Calculated properties

The Si-Ta pair (Si_Zr–Ta_Zr) in monoclinic ZrO₂ (charge 0, spin 1/2, about C1 symmetry, nucleus: Ta with 7 O at 1.95 to 2.27 Å, part of the defect, 3.74 Å from the atom with the most spin) was studied in r2SCAN on HSE06 geometries (remark: transition-metal guests' couplings missed their lab check; this charge is never the stable one; the isotropic part lacks core polarization; in a test radical the isotropic part was over 25% off the all-electron value), where its ¹⁸¹Ta anisotropic hyperfine parameter b (A∥ = a + 2b) equals -1.04 MHz.